Calculated properties

1. A1 (fcc) Cu as an ideal crystal, pulled normal to (114) at 0 K with the lateral lattice held and no shear, in its smallest cell, which allows no slip, tension positive: GGA-PBEsol normal stress σ at a strain of 18% 22.1 GPa, normal stress σ at a strain of 21% 23.4 GPa, normal stress σ at a strain of 24% 24.3 GPa, normal stress σ at a strain of 27% 24.7 GPa, normal stress σ at a strain of 30% 24.9 GPa, normal stress σ at a strain of 33% 24.9 GPa
2. Pb substituting for Al at the Σ7 (321)[-111] symmetric tilt grain boundary in fcc Al, one Pb atom per 0.30 nm² of boundary, pulled along its normal at 0 K with the lateral lattice held, 52-site bicrystal 4.9 Å across at its narrowest with boundaries 14 Å apart, strain counted from the clean bicrystal's length, tension positive: GGA-PBEsol (remark: not fully relaxed) normal stress σ at a strain of 20.25% 4.9 GPa, normal stress σ at a strain of 21% 5.0 GPa